## an O vacancy near the interface of amorphous SiO2 on amorphous InGaZnO4 (model 2), 5.4 Å into the amorphous SiO2 from interface 1, total charge 0, reaction: Si-Si + HF → Si-F + H-Si
r²SCAN results
remark: one path at one site in one model; not checked against measurements
relative energy of the initial state (zero: separated neutral site and HF gas molecule): -0.47 eV
energy of the transition state with respect to the neutral site plus free HF: 1.48 eV
ΔEFS vs. neutral site + HF(g): -1.37 eV

## an O vacancy near the interface of amorphous SiO2 on monolayer MoS2, 2.5 Å into the amorphous SiO2 from interface 1, total charge 0, reaction: Si-Si + HF → Si-F + H-Si
HSE06+D3(BJ) results
remark: one path at one site in one model; not checked against measurements
relative energy of the initial state (zero: separated neutral site and HF gas molecule): -0.42 eV
energy of the transition state with respect to the neutral site plus free HF: 0.65 eV
ΔEFS vs. neutral site + HF(g): -3.08 eV

## regular near-interface Si–Si bond in SiO2/Si0.75Ge0.25(001) (Si0.75Ge0.25 pseudomorphic to Si), 1.6 Å into the Si0.75Ge0.25 from interface 1, total charge 0, reaction: Si-Si + HF → Si-F + H-Si
RPBE results
remark: one path at one site in one model; not checked against measurements
relative energy of the initial state (zero: separated neutral site and HF gas molecule): 0.15 eV
energy of the transition state with respect to the neutral site plus free HF: 2.08 eV

## a regular Si-O bond near the interface of amorphous HfO2 on amorphous SiO2, 1.3 Å into the amorphous SiO2 from interface 1, total charge 0, reaction: Si-O + HF → Si-F + H-O
HISS results
remark: one path at one site in one model; an end point may not be fully relaxed; the path dips below its start; not checked against measurements
relative energy of the initial state (zero: separated neutral site and HF gas molecule): 0.09 eV

## O vacancy near the Si(001)/SiO2 boundary (model no. 2), 1.4 Å into the Si from interface 1, total charge 0, reaction: Si-Si + HF → Si-F + H-Si
r²SCAN results
remark: one path at one site in one model; may include a change elsewhere in the stack; not checked against measurements
relative energy of the initial state (zero: separated neutral site and HF gas molecule): -0.30 eV
energy of the transition state with respect to the neutral site plus free HF: 1.19 eV
ΔEFS vs. neutral site + HF(g): -0.73 eV

## regular Ge-O bond near the interface of GeO2 on Ge(001), 1.4 Å into the amorphous GeO2 from interface 1, total charge 0, reaction: Ge-O + HF → Ge-F + H-O
r²SCAN results
remark: one path at one site in one model; may include a change elsewhere in the stack; the bonds that change differ from those named; the reactants have a lower arrangement; not checked against measurements
relative energy of the initial state (zero: separated neutral site and HF gas molecule): -0.26 eV

## near-interface regular Hf–O bond, a-HfO2 on a-InGa3Zn2O8, 3.0 Å into the amorphous HfO2 from interface 1, total charge 0, reaction: among the atoms of Hf-O + HF, a step that breaks O-Hf, O-H, O-Hf, O-Hf, Hf-O, Hf-O and Hf-F and forms Zn-O, O-Hf, O-Hf, O-Hf, O-Hf, O-Hf, O-H, Hf-F, Hf-O, Hf-F and Hf-O
r²SCAN results
remark: one path at one site in one model; may include a change elsewhere in the stack; not checked against measurements
relative energy of the initial state (zero: separated neutral site and HF gas molecule): -0.84 eV
ΔEFS vs. neutral site + HF(g): -0.78 eV

## a regular Si-Si bond near the interface of Si4O5N2 on Si(001), 0.1 Å into the amorphous Si4O5N2 from interface 2, total charge 0, reaction: Si-Si + HF → Si-F + H-Si
r²SCAN results
remark: one path at one site in one model; the reactants have a lower arrangement; not checked against measurements
relative energy of the initial state (zero: separated neutral site and HF gas molecule): 0.13 eV

## a regular As-As bond near the interface of Al2O3 on As-terminated In0.5Ga0.5As(001), 1.2 Å into the In0.5Ga0.5As from interface 1, the upper As-terminated (001) face of In0.5Ga0.5As against Al2O3, total charge 0, reaction: among the atoms of As-As + HF, a step that breaks As-As, Al-O and F-H and forms As-As, As-H, Al-F and Al-F
HSE results
remark: one path at one site in one model; an end point may not be fully relaxed; not checked against measurements
relative energy of the initial state (zero: separated neutral site and HF gas molecule): -0.03 eV
ΔEFS vs. neutral site + HF(g): -1.52 eV

## near-interface regular Hf–O bond, a-HfO2 on a-InGaZn4O7, 1.7 Å into the amorphous HfO2 from interface 2, total charge 0, reaction: among the atoms of Hf-O + HF, a step that breaks In-F, Zn-F, Hf-O, Hf-O and O-H and forms Zn-O, O-H, Hf-F and Hf-F
RPBE results
remark: one path at one site in one model; may include a change elsewhere in the stack; not checked against measurements
relative energy of the initial state (zero: separated neutral site and HF gas molecule): 0.33 eV
ΔEFS vs. neutral site + HF(g): 1.44 eV

## a regular Si-Si bond near the interface of SiO2 on Si0.5Ge0.5(001) strained to Si, 1.6 Å into the Si0.5Ge0.5 from interface 1, total charge 0, reaction: Si-Si + HF → Si-F + H-Si
HISS results
remark: one path at one site in one model; not checked against measurements
relative energy of the initial state (zero: separated neutral site and HF gas molecule): -0.21 eV
energy of the transition state with respect to the neutral site plus free HF: 2.00 eV